Calculated properties

[B2GP-PLYP-D3(BJ)//ωB97X-D3(BJ)] the gas-phase dissociation Nb(NtBu)(NEt2) → Nb(NEt2) + NtBu (remark: not checked against measurements; a ground state's spin is unsure): BDE(0 K) = 5.49 eV
[DFT-HSE06] HfO2/SiO2 on Si(001) (model 2), Hf atom (bonded to 7 O at 1.98 to 2.41 Å; 1.7 Å into the amorphous HfO2 from the SiO2/HfO2 interface nearest the channel's upper face) in a stack (remark: one small model of the interface): hafnium partial atomic charge (IAO scheme, ground state) = 1.58 e
[a mean-field microkinetic model on RPBE//rev-vdW-DF2 (worse than guessing on published processes)] thermal Ru ALD recipe on Ru(0001) with a Ru(C6H6)(CHD) dose, then a dose of O2, then one of NH3, doses: 10 Pa for 2 s then 100 Pa for 10 s then 100 Pa for 10 s, with 5 s purges, chd: 1,3-cyclohexadiene (remark: this model missed its lab check; depends on steps whose barriers are unknown; the model has no sink for the precursor's carbon, so any that stays limits growth; no growth of Ru, with solid RuO2 favoured; that may be false, as this functional puts deposition too far uphill): net growth per cycle of ruthenium at a deposition temperature of 100 °C = 0.00 atoms/nm², net growth per cycle of ruthenium at a deposition temperature of 200 °C = 0.00 atoms/nm², net growth per cycle of ruthenium at a deposition temperature of 300 °C = -0.0094 atoms/nm²
[DFT-r2SCAN] amorphous oxide with a metal composition of In:Ga:Zn = 3:1:2, O atom (bonded to 3 In and 1 Zn; 2.90 Å from the defect) at interstitial H (charge -1; as a hydroxyl; nearest metals Zn at 2.3 Å, Zn at 2.5 Å, In at 2.8 Å, In at 2.8 Å and Zn at 2.9 Å) (remark: not checked against measurements; a learned potential made the glass; it may ionize in a larger cell; metals trap two of the electrons, and in HSE06 such forms are almost never as stable as charge +1; without the cell's charged background, about 0.2 eV higher per unit of positive charge; with the core hole its sign may differ): initial-state O 1s core-level binding energy shift relative to the O average in the defect-free film = -0.20 eV, initial-state O 1s core-level shift (CLS) from the same atom's binding energy in the pristine structure = -0.02 eV